NiCu$_3$ (Pm$\bar{3}$m) | EAM (force field) | energy of mixing from Ni and Cu in the Fm-3m structure 18.74 meV/atom
L10 NiCu | WC (remark: doubtful: it includes the strain energy of another functional's geometry) | energy of mixing from Ni and Cu in the Fm-3m structure 48.25 meV/atom